Simulation summary

IrAgCu2Al4 (P3m1) | HSE06 (remark: doubtful: it includes the strain energy of another functional's geometry) | E_form: -0.43 eV/atom
C7H13Cl2N (No. 19), under 1 GPa | HISS | computed band gap: 7.24 eV